formula, system, method, remark, result
CH2CHOH adsorbed on Ni(111), -, optB88-vdW//rev-vdW-DF2, the same calculation in rev-vdW-DF2 missed its lab check, "binding energy to the surface (negative if bound) -0.99 eV; E_form (ref. CH4(g), H2O(g), H2(g)) 1.92 eV"
otherwise clean (10-10)-oriented AlN surface, "reaction H* + H* → H2(g) (recombinative desorption) at two bonded surface atoms (Al-H and N-H), 1.23 nm² surface cell", HSE06-D3(BJ)//r2SCAN+rVV10, r2SCAN+rVV10 missed its lab check on barriers, activation energy Ea 1.94 eV; reverse barrier height with respect to the products in their adsorbed state 0.44 eV